First-principles data

1. CrPS4 (space group C2/m): r2SCAN+rVV10 mean Bader basin volume (Cr) 9.8 Å³, mean Bader basin volume (P) 10.2 Å³, mean Bader basin volume (S) 25.4 Å³
2. CH3CoNa3O7P2 (space group P21/m): r2SCAN+rVV10 mean Bader charge (Na) 0.88 e, mean Bader charge (Co) 1.40 e, mean Bader charge (H) 0.22 e, mean Bader charge (C) -1.32 e, mean Bader charge (P) 3.67 e, mean Bader charge (O) -1.53 e
3. Cs4PbU3O12 (space group No. 229): r2SCAN+SOC valence spin splitting 0.00 meV, valence spin splitting coefficient α 0.00 eV Å, conduction spin splitting 0.00 meV, conduction spin splitting coefficient α 0.00 eV Å
4. (NH4)2CrCl6 (space group No. 225): r2SCAN+U+rVV10 net magnetic moment 0.12 μB per atom